- orthorhombic Ba2LuInSe5 (Cmc21, orthorhombic): r2SCAN+rVV10 shifted to the HSE06 gap RI at 589 nm (along a) 2.73, n (E ∥ b, λ = 589 nm) 2.68, n (E ∥ c, λ = 589 nm) 2.71
- Cu(AsF6)2 (P-1): r2SCAN+rVV10 shifted to the HSE06 gap 589 nm refractive index for polarization 34° off the c-axis 1.45, index of refraction at 589 nm along a principal axis tilted 23° from a 1.47, 589 nm refractive index along an indicatrix axis inclined at 31° to b 1.47
- monoclinic C9H7N7 (Pc, monoclinic): r2SCAN+rVV10 shifted to the HSE06 gap index of refraction at 589 nm along a principal axis tilted 22° from a 1.57, 589 nm refractive index for polarization 20° off the c-axis 2.09, n (E ∥ b, λ = 589 nm) 2.09
- tetragonal Cd2OSe (I-42d, tetragonal): r2SCAN shifted to the HSE06 gap ordinary refractive index at 589 nm 2.57, n (E ∥ c, λ = 589 nm) 2.39
- monoclinic lutetium tantalate (LuTaO4) (P21/c, monoclinic): r2SCAN shifted to the HSE06 gap 589 nm refractive index for polarization 30° off the c-axis 2.09, n (E ∥ b, λ = 589 nm) 2.14, index of refraction at 589 nm along a principal axis tilted 38° from a 2.16
- tetragonal RaGd2PdO5 (P4/mbm, tetragonal): r2SCAN shifted to the HSE06 gap ordinary refractive index at 589 nm 2.22, n (E ∥ c, λ = 589 nm) 2.31
- LiAgZnF6 (P42nm): r2SCAN shifted to the HSE06 gap ordinary refractive index at 589 nm 2.11, n (E ∥ c, λ = 589 nm) 2.02
- orthorhombic chromium pentafluoride (CrF5) (P212121, orthorhombic): r2SCAN+U+rVV10 shifted to the HSE06 gap RI at 589 nm (along a) 1.74, n (E ∥ b, λ = 589 nm) 1.86, n (E ∥ c, λ = 589 nm) 1.77
- monoclinic Tl2Cu2MnBr6 (C2/m, monoclinic): r2SCAN+U+rVV10 shifted to the HSE06 gap 589 nm refractive index for polarization 3° off the c-axis 2.18, n (E ∥ b, λ = 589 nm) 2.20, refractive index at 589 nm normal to the bc plane 2.22
- RbKVCl6 (C2): r2SCAN+U+rVV10 shifted to the HSE06 gap index of refraction at 589 nm along a principal axis tilted 15° from a 1.81, n (E ∥ b, λ = 589 nm) 1.85, 589 nm refractive index for polarization 15° off the c-axis 1.87
- trigonal RbSrGaF6 (P312, trigonal): r2SCAN shifted to the HSE06 gap ordinary refractive index at 589 nm 1.39, n (E ∥ c, λ = 589 nm) 1.37
- Ca3Sm2UP6 (C2/m): r2SCAN shifted to the HSE06 gap refractive index at 589 nm nearly normal to the ab plane 3.52, n (E ∥ b, λ = 589 nm) 4.06, index of refraction at 589 nm along a principal axis tilted 8° from a 4.38
- monoclinic KVOBr4 (C2, monoclinic): r2SCAN+rVV10 shifted to the HSE06 gap n (E ∥ b, λ = 589 nm) 2.10, n (E ∥ c, λ = 589 nm) 2.82, refractive index at 589 nm normal to the bc plane 3.78
- monoclinic Li2Co(CO3)2 (P21/c, monoclinic): r2SCAN+U shifted to the HSE06 gap n (E ∥ b, λ = 589 nm) 1.52, 589 nm refractive index for polarization 43° off the c-axis 1.52, index of refraction at 589 nm along a principal axis tilted 22° from a 1.60
- monoclinic lanthanum yttrium sulfide (LaYS3) (P21/m, monoclinic): r2SCAN shifted to the HSE06 gap refractive index at 589 nm nearly normal to the ab plane 2.73, n (E ∥ b, λ = 589 nm) 2.73, index of refraction at 589 nm along a principal axis tilted 4° from a 2.75
- monoclinic Fr2Zn3F8 (C2/m, monoclinic): r2SCAN shifted to the HSE06 gap principal refractive index at 589 nm (axis close to the bc-plane normal) 1.50, 589 nm refractive index for polarization 5° off the c-axis 1.52, n (E ∥ b, λ = 589 nm) 1.52